| crystal | case | theory | remark | energy of mixing from In4Ga2TeSe5 and Al4Ga2TeSe5 as such sheets [meV/atom] |
|---|---|---|---|---|
| Ga2InAl3TeSe5 | isolated sheet | HSE06 | doubtful: it includes the strain energy of another functional's geometry | -2.076 |